Calculated properties

Q: What does r2SCAN+rVV10 give for anti-NiAs-type RhB?
A: The calculated band gap is 0.0 eV.

Q: What does HSE give for Ta2Ti4Sr4NaKN12 [P4/nmm, tetragonal]?
A: The calculated band gap is 1.3 eV.